Calculated properties

Calculations on Cu3TaSe3Te [R3m] with DD-RSH-CAM yield a calculated lowest direct bandgap of 3.131 eV.
With DFT (r2SCAN), we obtain for Ca2PF [Pmmn] a direction-averaged optical dielectric constant of 5.448 and a n∞ (orientational average) of 2.334.